DFT results

Calculations on the point defect V_Te[0] in SnCr2Te4 (space group I4_1/amd) (relative to the pure elements, supercell of 28 atoms) with r2SCAN+rVV10 (remark: doubtful: it includes the strain energy of another functional's geometry) yield a formation enthalpy of 1.43 eV.

Calculations on a Be2HgZnSe4(010) slab (space group Cm) (5.8 Å thick layer) with PBEsol+D3(BJ) yield a calculated band gap E_g of 1.80 eV.

With HSE06, we obtain for the point defect P_Se (site 1 of 4) in Mg3Cd3Se4Te2 (space group P3m1) (substitution level 1/16) a calculated HOMO-LUMO energy gap ΔE_HL of 0.000 eV.

Calculations on NbW3Se6Te2 (space group P3m1) with optB88-vdW yield an average DOS within approximately ±0.4 eV of the Fermi level of 0.270 states/eV per atom.

Calculations on F substituting for Cl (next to 1 Ag) in Cs2AgAuCl6 (space group I4/mmm) (1 in 24) with PBEsol yield a substitution energy E_sub of -0.94 eV.

With HSEsol+SOC, we obtain for a (101) slab of LaYAu4 (around 10 angstroms thick, outermost gold swapped out for silver) an average DOS within approximately ±0.2 eV of the Fermi level of 0.413 states/eV per atom.

Calculations on La2Ni3Pd3Au (space group Cm) with WC (remark: doubtful: it includes the strain energy of another functional's geometry) yield an E_mix (ref. La2Ni3Pd4 and La2Ni3Au4, both Fmmm) of -9.715 meV atom⁻¹.

With r2SCAN, we obtain for a Sc4RuCu2Ga(10-10) slab (space group R-3m) (5.3 Å thick layer) a surface formation energy of 1.67 J/m2.

With LDA, we obtain for RuPtAl4 (space group R-3m) an average DOS within approximately ±0.4 eV of the Fermi level of 0.450 states/eV per atom.

With r2SCAN, we obtain for a Sc4Rh5In(101) slab (space group P4/mmm) (12.6 Å thick layer) a surface formation energy of 2.16 J/m2.

Calculations on a tetragonal sodium tetrahydroaluminate(101) slab (4.5 Å thick layer) with WC yield a calculated band gap E_g of 4.80 eV.

With r2SCAN, we obtain for Ta3V3SiGe2 (space group P-62m) a bulk modulus K of 198 GPa.

Calculations on HP2-silicon(IV) sulfide (space group P2_1/c) with HSE06 yield a calculated largest eigenvalue gap in the neighborhood of the Fermi level of 3.720 eV and a calculated HOMO-LUMO energy gap ΔE_HL of 3.720 eV.

Calculations on a neutral Se-on-Ag antisite in SrAgCrSe3 (space group P21/m) (24-atom cell) with MVS (remark: doubtful: the moment doesn't fit the electron count, so bands are partly filled on this k-mesh) yield a total spin magnetic moment of the cell of 12.33 Bohr magnetons and a maximum spin magnetic moment on a single atom of 3.439 Bohr magnetons.

With PBEsol, we obtain for the (100) surface of K2PdS2 (space group Pbam) (13.6 Å film) an electron affinity of 3.17 eV.

With rMS-RPBEl, we obtain for In2Sb4O8BrCl (space group I4/mmm) (remark: doubtful: it includes the strain energy of another functional's geometry) an E_mix (ref. InSb2O4Br and InSb2O4Cl, both P4/mmm) of 1.389 meV atom⁻¹.

Calculations on CrV2MoN4 (space group P3m1) with HSE06 yield an average DOS within approximately ±0.2 eV of the Fermi level of 0.323 states/eV per atom.

Calculations on HfV2B6 (space group P6/mmm) with r2SCAN yield an a of 5.264 angstrom, a c of 3.205 angstrom, a mass density of 7.454 g/cm3, an average nearest-neighbor distance of 1.923 angstrom and a shortest interatomic distance d_min of 1.697 angstrom.

Calculations on V substituting for Mo (next to 6 Ge and 4 Si) in WMo2Ge3Si3 (space group Cm) (1 in 6) with PBEsol yield an a of 8.620 angstrom, a lattice parameter b of 3.240 angstrom, a c of 9.729 angstrom, an average distance from the impurity site to the 10 nearest atoms of 2.629 angstrom and a lattice volume change on a per-atom basis of -0.485 %.

With PBEsol, we obtain for Pb substituting for As in Cu3AsS4 (space group P-43m) (1 in 4) an average DOS within approximately ±0.4 eV of the Fermi level of 0.413 states/eV per atom.

With PBEsol, we obtain for a LaFeSi2(001) slab (space group Cmcm) (4.0 Å thick layer) a surface formation energy of 1.63 J/m2.

With r2SCAN, we obtain for the point defect Al_i[0] in Mg3Ag12Al (space group P4/mmm) (calculated in a cell of 32 atoms) a displacement d_max of the most displaced host atom of 0.864 angstrom.

With MACE-MPA-0 (machine-learned potential), we obtain for Ba2AuO2I (space group R-3m) a formation energy of -2.01 eV/atom.

Calculations on the point defect Sn_Zn in LaHg2Zn (space group Fm-3m) (substitution level 1/8) with PBEsol (remark: doubtful) yield a substitution energy E_sub of -0.48 eV.

With r2SCAN, we obtain for the point defect Al_Ag[0] in NiAgCu4Al2 (space group R3m) (calculated in a cell of 32 atoms) a mean outward relaxation of the nearest neighbours around the defect of -0.029 angstrom and a displacement d_max of the most displaced host atom of 0.266 angstrom.

Calculations on the point defect V_F[0] (site 2 of 3) in K3Ag2F7 (space group Ccce) (relative to the pure elements, supercell of 24 atoms) with PET-MAD-S 1.6 (machine-learned potential) (remark: doubtful) yield a formation enthalpy of 2.91 eV.

With PBEsol, we obtain for an ordered GaP0.2As0.8(100) slab (space group Imm2) (4.0 Å thick layer) a surface formation energy of 0.59 J/m2.

With PBEsol, we obtain for an ordered Ge0.25Si0.75(110) slab (space group I-42d) (H-terminated 15.5 Å slab) an ionization potential of 4.50 eV.

Calculations on LaYRu2Si2 (space group P4mm) with r2SCAN yield an average DOS within approximately ±0.4 eV of the Fermi level of 0.601 states/eV per atom.

Calculations on an YScFe2CGe2(010) slab (space group Cm) (7.7 Å thick layer) with HSE03 yield a total magnetic moment per atom of 0.60 μB per atom.

Calculations on the point defect Cd_Ga (site 2 of 3) in Zr2RuGa8 (space group P4/mmm) (substitution level 1/32) with HSE06 (remark: doubtful: it includes the strain energy of another functional's geometry) yield a substitution energy E_sub of 0.23 eV.

Calculations on the point defect Cu_i[0] in LiSc2BiO6 (space group R3) (calculated in a cell of 40 atoms) with PBEsol yield a total spin magnetic moment of the cell of 1 Bohr magnetons and a maximum spin magnetic moment on a single atom of 0.558 Bohr magnetons.